First-principles data

Task: estimate the HSE06 on r2SCAN geometries result for an O atom (neighbours Ga at 1.84 Å (which has 4 O), Ga at 1.84 Å (4 O), Ga at 1.87 Å (4 O); 3.92 Å from the defect) at an O vacancy holding one H (charge +1; as H on metal; the missing O was bonded to 2 Ga and 1 Zn; nearest metals Ga at 1.8 Å, Zn at 2.1 Å, Ga at 2.7 Å, Ga at 3.6 Å and Ga at 3.6 Å) in amorphous Ga-Zn mixed oxide with a molar Ga-to-Zn ratio of 2:1 (remark: such values missed their lab check; a learned potential made the glass).
Answer: C_Q (e²qQ/h) of ¹⁷O 5.95 MHz and quadrupolar asymmetry 0.24

Q: What does r2SCAN with semicore states give for an O atom (bonded to 1 In and 3 Ga at 1.90 to 2.59 Å) in amorphous In-Ga mixed oxide with a molar In-to-Ga ratio of 1:2 (defect-free, melt-quenched sample 3) (remark: such values missed their lab check; a learned potential made the glass)?
A: The C_Q (e²qQ/h) of ¹⁷O is 3.91 MHz.

Q: What does r²SCAN give for an O atom (bonded to 3 Ga; 2.75 Å from the defect) at an O vacancy holding one H (charge -1; as H on metal; the missing O was bonded to 2 Ga and 1 Zn; nearest metals Ga at 1.7 Å, Ga at 2.0 Å, Zn at 2.2 Å, Ga at 3.6 Å and Ga at 3.6 Å) in amorphous Ga-Zn oxide (Ga:Zn = 1:1) (remark: such values missed their lab check; a learned potential made the glass; metals trap two of the electrons)?
A: The C_Q (e²qQ/h) of ¹⁷O is 5.43 MHz and the quadrupolar asymmetry is 0.37.

Task: estimate the r²SCAN result for an O atom (bonded to 3 In; 3.62 Å from the defect) at an O vacancy (charge +2; the missing O was bonded to 3 In; nearest metals In at 1.9 Å, In at 2.2 Å, In at 2.5 Å, In at 3.0 Å and In at 3.2 Å) in amorphous In-Zn mixed oxide with a molar In-to-Zn ratio of 2:1 (remark: such values missed their lab check; a learned potential made the glass).
Answer: C_Q (e²qQ/h) of ¹⁷O 5.41 MHz and quadrupolar asymmetry 0.24

Task: estimate the LAK on r2SCAN geometries result for an O atom (bonded to 1 In and 3 Zn at 1.89 to 2.12 Å) in amorphous In-Zn mixed oxide with a molar In-to-Zn ratio of 1:2 (defect-free, melt-quenched sample 7) (remark: such values missed their lab check; a learned potential made the glass).
Answer: C_Q (e²qQ/h) of ¹⁷O -0.89 MHz

Q: What does LAK on r2SCAN geometries give for an O atom (bonded to 1 In and 2 Zn at 1.87 to 2.05 Å) in non-crystalline In–Ga–Zn oxide with [In]:[Ga]:[Zn] = 2:1:3 (defect-free, melt-quenched sample 7) (remark: such values missed their lab check; a learned potential made the glass)?
A: The C_Q (e²qQ/h) of ¹⁷O is 5.21 MHz.

Q: What does HSE06 on r2SCAN geometries give for an O atom (bonded to 2 Ga and 1 Zn; 2.91 Å from the defect) at an O vacancy with one H 3.9 Å away (charge -1; as H on metal; the missing O was bonded to 2 Ga and 2 Zn; the metals nearest to the vacant site are Ga at 1.4 Å, Ga at 1.7 Å, Ga at 2.1 Å, Ga at 3.0 Å and Ga at 3.6 Å) in amorphous Ga-Zn mixed oxide with a molar Ga-to-Zn ratio of 5:1 (remark: such values missed their lab check; a learned potential made the glass; metals trap two of the electrons)?
A: The C_Q (e²qQ/h) of ¹⁷O is 4.27 MHz.

Task: estimate the r²SCAN result for an O atom (bonded to 1 In and 2 Ga; 3.63 Å from the defect) at interstitial H (charge -1; as H on metal; nearest metals Ga at 1.8 Å, In at 2.1 Å, Ga at 2.5 Å, Zn at 2.6 Å and Ga at 2.6 Å) in non-crystalline In–Ga–Zn oxide with [In]:[Ga]:[Zn] = 1:3:2 (remark: such values missed their lab check; a learned potential made the glass; usually not the lowest form at this charge).
Answer: C_Q (e²qQ/h) of ¹⁷O 4.91 MHz and quadrupolar asymmetry 0.07

Q: What does r²SCAN give for an O atom (bonded to 4 In; 2.96 Å from the defect) at an O vacancy holding one H (charge +1; as H on metal; the missing O was bonded to 3 In; nearest metals In at 2.1 Å, In at 2.3 Å, In at 2.5 Å, Zn at 3.4 Å and In at 3.5 Å) in non-crystalline In–Ga–Zn oxide with [In]:[Ga]:[Zn] = 5:1:6 (remark: such values missed their lab check; a learned potential made the glass)?
A: The C_Q (e²qQ/h) of ¹⁷O is 3.24 MHz and the quadrupolar asymmetry is 0.74.

Task: estimate the LAK on r2SCAN geometries result for an O atom (bonded to 2 In, 1 Ga and 1 Zn; 2.87 Å from the defect) at interstitial H (charge +1; as a hydroxyl; nearest metals Ga at 2.3 Å, Ga at 2.6 Å, In at 2.7 Å, Ga at 2.8 Å and In at 3.0 Å) in non-crystalline In–Ga–Zn oxide with [In]:[Ga]:[Zn] = 1:2:1 (remark: such values missed their lab check; a learned potential made the glass).
Answer: C_Q (e²qQ/h) of ¹⁷O -3.37 MHz

Q: What does HSE06 on r2SCAN geometries give for an O atom (bonded to 1 Ga and 2 Zn; 2.46 Å from the defect) at interstitial H (charge -1; as H on metal; nearest metals Zn at 1.6 Å, Zn at 1.8 Å, Ga at 2.5 Å, Zn at 3.1 Å and In at 3.2 Å) in non-crystalline In–Ga–Zn oxide with [In]:[Ga]:[Zn] = 1:3:6 (remark: such values missed their lab check; a learned potential made the glass; usually not the lowest form at this charge)?
A: The C_Q (e²qQ/h) of ¹⁷O is -3.89 MHz.

Task: estimate the LAK on r2SCAN geometries result for an O atom (bonded to 3 Ga; 2.55 Å from the defect) at an O vacancy (charge +2; the missing O was bonded to 3 Ga; nearest metals Ga at 2.2 Å, Ga at 2.6 Å, Ga at 2.9 Å, Ga at 3.1 Å and Ga at 3.1 Å) in amorphous In-Ga mixed oxide with a molar In-to-Ga ratio of 1:5 (remark: such values missed their lab check; a learned potential made the glass).
Answer: C_Q (e²qQ/h) of ¹⁷O 6.27 MHz